formula	space group	functional	total magnetic moment per atom [μB/atom]
O3-Ni₂Na₃SbO₆	-	r²SCAN+U	0.0
PbCa₃O	P6₃/mmc, #194	HSE	0.0